Computed values

monoclinic Sr5BaO6 in C2/m by GGA-PBEsol (remark: without LO-TO splitting) => highest phonon wavenumber at q = 0 (without LO–TO splitting) 423 cm-1